Simulation summary

Within DFT (r2SCAN), Nb4C2SbAs (space group P-6m2, hexagonal) is found to have an average net Bader charge per Nb atom of 1.42 e, an average net Bader charge per C atom of -1.87 e, an average net Bader charge per Sb atom of -0.80 e and an average net Bader charge per As atom of -1.14 e.
Within DFT (r2SCAN), Mg2In8Ga (space group P4/mmm) is found to have an average net Bader charge per Mg atom of 1.43 e, an average net Bader charge per In atom of -0.33 e and an average net Bader charge per Ga atom of -0.21 e.
Ca2SnS4 (space group Ama2, orthorhombic) was studied in r2SCAN+rVV10, where its average net Bader charge per Ca atom equals 1.55 e, its average net Bader charge per Sn atom equals 1.56 e and its average net Bader charge per S atom equals -1.17 e.
C32H32CuN2O10 (space group P-1, triclinic) was studied in r2SCAN+rVV10, where its average net Bader charge per N atom equals -1.31 e, its average net Bader charge per H atom equals 0.18 e, its average net Bader charge per Cu atom equals 1.16 e, its average net Bader charge per C atom equals 0.26 e and its average net Bader charge per O atom equals -1.26 e.
Na2PtH2F8 (space group C2/m, monoclinic) was studied in DFT (r2SCAN), where its average net Bader charge per Na atom equals 0.92 e, its average net Bader charge per Pt atom equals 2.04 e, its average net Bader charge per H atom equals 0.76 e and its average net Bader charge per F atom equals -0.67 e.
PbPaVO5 (space group C2/c, monoclinic) was studied in DFT (r2SCAN), where its average net Bader charge per Pb atom equals 1.44 e, its average net Bader charge per Pa atom equals 2.95 e, its average net Bader charge per V atom equals 1.89 e and its average net Bader charge per O atom equals -1.26 e.
Within r2SCAN+rVV10, Fr3TeSe (space group P-6, hexagonal) is found to have an average net Bader charge per Fr atom of 0.74 e, an average net Bader charge per Te atom of -1.44 e and an average net Bader charge per Se atom of -0.77 e.
Y6BiSb2Se3 (space group C2/m, monoclinic) was studied in r2SCAN+rVV10, where its average net Bader charge per Y atom equals 1.71 e, its average net Bader charge per Bi atom equals -1.72 e, its average net Bader charge per Sb atom equals -1.84 e and its average net Bader charge per Se atom equals -1.62 e.
Within DFT (r2SCAN), SrNb4O11 (space group P6322, hexagonal) is found to have an average net Bader charge per Sr atom of 1.67 e, an average net Bader charge per Nb atom of 2.91 e and an average net Bader charge per O atom of -1.21 e.
Within r2SCAN+rVV10, BaGaAs (space group P3m1) is found to have an average net Bader charge per Ba atom of 1.23 e, an average net Bader charge per Ga atom of -0.05 e and an average net Bader charge per As atom of -1.19 e.
Mo2O3(PO4)2 (space group P21/m) was studied in DFT (r2SCAN), where its average net Bader charge per Mo atom equals 2.93 e, its average net Bader charge per P atom equals 3.91 e and its average net Bader charge per O atom equals -1.24 e.
Within DFT (r2SCAN), Ti3Ga5 (space group Cmcm) is found to have an average net Bader charge per Ti atom of 1.21 e and an average net Bader charge per Ga atom of -0.72 e.
Sc2SnSe4 (space group Cmcm) was studied in DFT (r2SCAN), where its average net Bader charge per Sc atom equals 1.80 e, its average net Bader charge per Sn atom equals 1.03 e and its average net Bader charge per Se atom equals -1.16 e.
Fe5Ir6Ga (space group Cmmm) was studied in DFT (r2SCAN), where its average net Bader charge per Fe atom equals 0.85 e, its average net Bader charge per Ir atom equals -0.85 e and its average net Bader charge per Ga atom equals 0.82 e.
Within DFT (r2SCAN), CaPt2Si2 (space group I4/mmm, tetragonal) is found to have an average net Bader charge per Ca atom of 1.43 e, an average net Bader charge per Pt atom of -1.33 e and an average net Bader charge per Si atom of 0.61 e.
Within DFT (r2SCAN), Ru2IrO6 (space group P321) is found to have an average net Bader charge per Ru atom of 1.88 e, an average net Bader charge per Ir atom of 1.81 e and an average net Bader charge per O atom of -0.93 e.
LiBaAgGeS4 (space group I-4) was studied in DFT (r2SCAN), where its average net Bader charge per Li atom equals 0.89 e, its average net Bader charge per Ag atom equals 0.40 e, its average net Bader charge per Ba atom equals 1.52 e, its average net Bader charge per Ge atom equals 1.45 e and its average net Bader charge per S atom equals -1.07 e.
LaNiZn (space group P-62m, hexagonal) was studied in DFT (r2SCAN), where its average net Bader charge per La atom equals 1.25 e, its average net Bader charge per Ni atom equals -0.94 e and its average net Bader charge per Zn atom equals -0.31 e.
Within DFT (r2SCAN), WMo (space group P4/nmm, tetragonal) is found to have an average net Bader charge per W atom of -0.11 e and an average net Bader charge per Mo atom of 0.11 e.
Within r2SCAN+rVV10, CsNaIn2I8 (space group P-3, trigonal) is found to have an average net Bader charge per Cs atom of 0.87 e, an average net Bader charge per Na atom of 0.86 e, an average net Bader charge per In atom of 1.15 e and an average net Bader charge per I atom of -0.50 e.
Y3AlO6 (space group R-3, rhombohedral) was studied in DFT (r2SCAN), where its average net Bader charge per Y atom equals 2.20 e, its average net Bader charge per Al atom equals 2.59 e and its average net Bader charge per O atom equals -1.53 e.
YCrFe11 (space group Imm2) was studied in DFT (r2SCAN), where its average net Bader charge per Y atom equals 1.67 e, its average net Bader charge per Cr atom equals 0.51 e and its average net Bader charge per Fe atom equals -0.20 e.
Within r2SCAN+U, ZnMn3O6 (space group P21/c, monoclinic) is found to have an average net Bader charge per Zn atom of 1.38 e, an average net Bader charge per Mn atom of 1.90 e and an average net Bader charge per O atom of -1.18 e.
Within DFT (r2SCAN), NbVWMo (space group F-43m, cubic) is found to have an average net Bader charge per Nb atom of 0.46 e, an average net Bader charge per V atom of 0.64 e, an average net Bader charge per W atom of -0.72 e and an average net Bader charge per Mo atom of -0.37 e.
Within DFT (r2SCAN), ScZr2P (space group Cmcm, orthorhombic) is found to have an average net Bader charge per Sc atom of 1.28 e, an average net Bader charge per Zr atom of 0.37 e and an average net Bader charge per P atom of -2.02 e.
Within DFT (r2SCAN), Ag3Au2Ge (space group Imma, orthorhombic) is found to have an average net Bader charge per Ag atom of 0.14 e, an average net Bader charge per Au atom of -0.36 e and an average net Bader charge per Ge atom of 0.31 e.
VFe2Ni (space group P4/mmm, tetragonal) was studied in DFT (r2SCAN), where its average net Bader charge per V atom equals 0.96 e, its average net Bader charge per Fe atom equals -0.14 e and its average net Bader charge per Ni atom equals -0.68 e.
Within DFT (r2SCAN), Ba5PdAu2N (space group Cmc21, orthorhombic) is found to have an average net Bader charge per Ba atom of 1.18 e, an average net Bader charge per Pd atom of -1.44 e, an average net Bader charge per Au atom of -1.34 e and an average net Bader charge per N atom of -1.79 e.
Cs3Rb5H8 (space group R-3m, rhombohedral) was studied in r2SCAN+rVV10, where its average net Bader charge per Cs atom equals 0.75 e, its average net Bader charge per Rb atom equals 0.78 e and its average net Bader charge per H atom equals -0.77 e.
Within r2SCAN+rVV10, C14H16N2S (space group P-1, triclinic) is found to have an average net Bader charge per C atom of 0.08 e, an average net Bader charge per H atom of 0.09 e, an average net Bader charge per N atom of -1.32 e and an average net Bader charge per S atom of 0.17 e.
C8H20Cu4N2O18P4 (space group P-1) was studied in r2SCAN+rVV10, where its average net Bader charge per N atom equals -1.29 e, its average net Bader charge per H atom equals 0.36 e, its average net Bader charge per Cu atom equals 1.28 e, its average net Bader charge per C atom equals 0.10 e, its average net Bader charge per P atom equals 3.64 e and its average net Bader charge per O atom equals -1.39 e.
Within DFT (r2SCAN), Pd8GeSb2 (space group C2/m, monoclinic) is found to have an average net Bader charge per Pd atom of -0.22 e, an average net Bader charge per Ge atom of 0.50 e and an average net Bader charge per Sb atom of 0.61 e.